First-principles data

crystal & system & functional & remark & initial-state In 1s core-level binding energy shift relative to the In average in the defect-free film [eV] & change in the atom's initial-state In 1s binding energy on introducing the defect [eV] \\
\hline
amorphous In-Ga-Zn-O (In:Ga:Zn = 2:3:1) & In atom (bonded to 5 O; to 6 O without the defect; 1.97 Å from the defect) at an O vacancy (charge +2; the missing O was bonded to 1 In and 2 Ga; nearest metals In at 2.0 Å, Ga at 2.3 Å, Ga at 2.5 Å, Ga at 3.5 Å and Ga at 3.7 Å) & DFT-r2SCAN & not checked against measurements; a learned potential made the glass; includes a lasting rearrangement of the glass; without the cell's charged background, about 0.2 eV higher per unit of positive charge; with the core hole its sign may differ & 0.35 & 0.20 \\
amorphous In-Ga oxide (In:Ga = 2:1) & In atom (bonded to 6 O; 3.82 Å from the defect) at interstitial H (charge +1; as a hydroxyl; nearest metals In at 2.5 Å, In at 2.7 Å, Ga at 2.7 Å, In at 2.7 Å and In at 2.9 Å) & DFT-r2SCAN & not checked against measurements; a learned potential made the glass; without the cell's charged background, about 0.2 eV higher per unit of positive charge; with the core hole its sign may differ & -0.19 & 0.02 \\
amorphous indium-zinc oxide (2:1 In:Zn) & In atom (bonded to 6 O; 4.00 Å from the defect) at an O vacancy (charge +2; the missing O was bonded to 3 In; nearest metals In at 2.0 Å, In at 2.5 Å, In at 3.4 Å, In at 3.5 Å and In at 3.7 Å) & DFT-r2SCAN & not checked against measurements; a learned potential made the glass; without the cell's charged background, about 0.2 eV higher per unit of positive charge; with the core hole its sign may differ & -0.19 & -0.03 \\
In$_{2}$O$_{3}$ in the amorphous state & In atom (bonded to 5 O; 2.97 Å from the defect) at interstitial H (charge -1; as a hydroxyl; nearest metals In at 2.4 Å, In at 2.5 Å, In at 2.7 Å, In at 2.9 Å and In at 2.9 Å) & DFT-r2SCAN & not checked against measurements; a learned potential made the glass; it may ionize in a larger cell; metals trap two of the electrons, and in HSE06 such forms are almost never as stable as charge +1; includes a lasting rearrangement of the glass; without the cell's charged background, about 0.2 eV higher per unit of positive charge; with the core hole its sign may differ & 0.21 & 0.15 \\